clean Al(100) surface after uptake of 0.8 F atoms/nm², 1.27 nm² supercell by RPBE//r2SCAN+rVV10 (remark: r2SCAN+rVV10 missed its lab check on level shifts) => work function Φ 4.24 eV, change in surface work function compared with the surface before modification 0.00 eV
F₂ on OH/H-terminated Si(100)-(2×1), one of each per dimer, with the OH groups all on one side of the dimer row, coverage 0.85 per nm², reacted: split into 2 × F (on Si), 1 F-F bond opened by RPBE-D3//r2SCAN+rVV10 (remark: not checked against measurements) => reactive adsorption energy relative to the gas-phase molecule (negative = exothermic) -7.43 eV